Simulation summary

rev-vdW-DF2 gives Ta(CO)4 adsorbed on Al-terminated Al3Ta(110) a nearest-neighbour Ta_ads–Al_surf distance of 2.66 Å, a shortest bond from adsorbate Ta to surface Ta of 3.38 Å, a nearest-neighbour C_ads–Ta_surf distance of 2.16 Å, a nearest-neighbour C_ads–Al_surf distance of 2.21 Å, a nearest-neighbour O_ads–Al_surf distance of 1.86 Å and a longest Ta–C bond in the adsorbed species of 2.36 Å.